Compound	Symmetry	Theory	Cell volume per atom [A^3/atom]
monoclinic La2SiC	P2_1/m	r²SCAN	25
orthorhombic Mo14Al11B14	Cmmm	r²SCAN	11
TaNb2O7F	Pmmn	r²SCAN	14
MgBe2S3	Cc	r²SCAN	17
orthorhombic Mn4NiBiTe	Ima2	r²SCAN	19
HfTi2Ga	P-3m1	r²SCAN	18
hexagonal AcFe2Al9	P6/mmm	r²SCAN	18
monoclinic GdY17FeGa5O36	Cm	r²SCAN	13